Computed values

With r2SCAN meta-GGA, we obtain for a Zn atom (bonded to 4 O; 2.52 Å from the defect) at an O vacancy holding two H (charge +2; as one H on metal and a hydroxyl; the missing O was bonded to 1 In, 1 Ga and 2 Zn; nearest metals Zn at 2.0 Å, Zn at 2.0 Å, In at 2.2 Å, Ga at 2.4 Å and Zn at 3.4 Å) in amorphous In-Ga-Zn oxide (In:Ga:Zn = 1:1:2) (remark: not checked against measurements; a learned potential made the glass; without the cell's charged background, about 0.2 eV higher per unit of positive charge; with the core hole its sign may differ) an initial-state contribution to the Zn 1s binding energy shift from the average over Zn atoms in the defect-free film of -0.14 eV and an initial-state Zn 1s core-level shift (CLS) from the same atom's binding energy in the pristine structure of 0.44 eV.
With r2SCAN meta-GGA, we obtain for Sn on Si's site near the interface of SiO2 on the polar faces of 4H-SiC (1.2 Å into the amorphous SiO2 from interface 2, the C face, (000-1), of 4H-SiC against SiO2, at a site bonded to 1 C + 3 O) (remark: one site in one model; includes a wider rearrangement of the stack; its depth differs with its charge; the same calculation in HSE06 missed its lab check) an effective correlation energy U_eff at charge state -1 of 0.71 eV.
Calculations on Os in No. 194 (fully relaxed (0001)[1-100] shear deformation) with r2SCAN meta-GGA yield a ΔV/V<sub>0</sub> at shear strain γ = 1.4% of 0.0 %, a ΔV/V<sub>0</sub> at shear strain γ = 3.5% of 0.1 %, a ΔV/V<sub>0</sub> at shear strain γ = 7% of 0.3 %, a ΔV/V<sub>0</sub> at shear strain γ = 10.5% of 0.7 %, a ΔV/V<sub>0</sub> at shear strain γ = 12.2% of 0.9 % and a ΔV/V<sub>0</sub> at shear strain γ = 14% of 1.1 %.
With r2SCAN meta-GGA, we obtain for an O atom (bonded to 2 In and 1 Ga at 1.81 to 2.16 Å) in a-InGaO (In:Ga = 3:1) (no defects, quench #7) (remark: such values missed their lab check; a learned potential made the glass) an oxygen-17 quadrupolar coupling C_Q of 5.57 MHz and an EFG tensor asymmetry of 0.36.